First-principles data

When NaLi2MoF6 (No. 148) (uniaxial [0001] strain of -3%) is calculated with DFT (r2SCAN) (remark: without LO-TO splitting), the highest zone-center phonon frequency is 538 cm⁻¹.